Simulation summary

With scalar-relativistic MP2, we obtain for the manganese–gallium neutral-atom pair in isolation (lowest electronic state found, spin-unrestricted) (remark: unlike r2SCAN's) a net number of unpaired spins at a separation of 1.1 Å of 0.00 and a net number of unpaired spins at a separation of 1.3 Å of 0.00.

Calculations on an isolated pair of neutral O and Ge atoms (lowest electronic state found, spin-unrestricted) with scalar-relativistic CCSD(T) (remark: unlike r2SCAN's) yield a net number of unpaired spins at a separation of 0.5 Å of 0.00.

Calculations on an isolated pair of neutral Si and Ta atoms (lowest electronic state found, spin-unrestricted) with scalar-relativistic LDA (remark: unlike r2SCAN's) yield a net number of unpaired spins at a separation of 1.4 Å of 1, a net number of unpaired spins at a separation of 1.5 Å of 1, a net number of unpaired spins at a separation of 1.6 Å of 1, a net number of unpaired spins at a separation of 1.8 Å of 1 and a net number of unpaired spins at a separation of 2.2 Å of 1.

Calculations on the gallium–cesium neutral-atom pair in isolation (lowest electronic state found, spin-unrestricted) with scalar-relativistic r2SCAN yield a net number of unpaired spins at a separation of 0.3 Å of 2, a net number of unpaired spins at a separation of 0.45 Å of 4, a net number of unpaired spins at a separation of 0.5 Å of 4, a net number of unpaired spins at a separation of 0.6 Å of 4, a net number of unpaired spins at a separation of 0.7 Å of 2 and a net number of unpaired spins at a separation of 0.8 Å of 2.

With scalar-relativistic Hartree-Fock, we obtain for the potassium–tellurium neutral-atom pair in isolation (lowest electronic state found, spin-unrestricted) (remark: unlike r2SCAN's) a net number of unpaired spins at a separation of 0.25 Å of 3, a net number of unpaired spins at a separation of 0.4 Å of 3 and a net number of unpaired spins at a separation of 0.45 Å of 3.

Calculations on the helium–tungsten neutral-atom pair in isolation (lowest electronic state found, spin-unrestricted) with scalar-relativistic r2SCAN yield a net number of unpaired spins at a separation of 0.35 Å of 4, a net number of unpaired spins at a separation of 0.4 Å of 4, a net number of unpaired spins at a separation of 0.45 Å of 4, a net number of unpaired spins at a separation of 0.5 Å of 4, a net number of unpaired spins at a separation of 0.7 Å of 2 and a net number of unpaired spins at a separation of 1 Å of 4.

With scalar-relativistic ωB97M-V, we obtain for the molybdenum–iodine neutral-atom pair in isolation (lowest electronic state found, spin-unrestricted) (remark: unlike r2SCAN's) a net number of unpaired spins at a separation of 1.6 Å of 3 and a net number of unpaired spins at a separation of 1.8 Å of 3.

Calculations on the silver–hafnium neutral-atom pair in isolation (lowest electronic state found, spin-unrestricted) with scalar-relativistic MP2 (remark: unlike r2SCAN's) yield a net number of unpaired spins at a separation of 1.8 Å of 1, a net number of unpaired spins at a separation of 2 Å of 1 and a net number of unpaired spins at a separation of 2.2 Å of 1.

With scalar-relativistic r2SCAN, we obtain for the hydrogen–phosphorus neutral-atom pair in isolation (lowest electronic state found, spin-unrestricted) a net number of unpaired spins at a separation of 0.25 Å of 2, a net number of unpaired spins at a separation of 0.3 Å of 2, a net number of unpaired spins at a separation of 0.35 Å of 2, a net number of unpaired spins at a separation of 0.4 Å of 2, a net number of unpaired spins at a separation of 0.45 Å of 2 and a net number of unpaired spins at a separation of 0.5 Å of 2.

With scalar-relativistic ωB97M-V, we obtain for the hydrogen–gallium neutral-atom pair in isolation (lowest electronic state found, spin-unrestricted) (remark: unlike r2SCAN's) a net number of unpaired spins at a separation of 0.6 Å of 0.00.

Calculations on an isolated pair of neutral Mn and Mo atoms (lowest electronic state found, spin-unrestricted) with scalar-relativistic r2SCAN (remark: spin-contaminated, so the true ground state's may differ) yield a net number of unpaired spins at a separation of 1.2 Å of 1, a net number of unpaired spins at a separation of 1.3 Å of 1, a net number of unpaired spins at a separation of 1.4 Å of 1, a net number of unpaired spins at a separation of 1.6 Å of 1, a net number of unpaired spins at a separation of 1.8 Å of 1 and a net number of unpaired spins at a separation of 2 Å of 1.

Calculations on an isolated pair of neutral Nb and Tc atoms (lowest electronic state found, spin-unrestricted) with scalar-relativistic ωB97M-V (remark: unlike r2SCAN's) yield a net number of unpaired spins at a separation of 0.3 Å of 0.00, a net number of unpaired spins at a separation of 0.4 Å of 2, a net number of unpaired spins at a separation of 0.5 Å of 0.00, a net number of unpaired spins at a separation of 0.6 Å of 0.00 and a net number of unpaired spins at a separation of 0.7 Å of 0.00.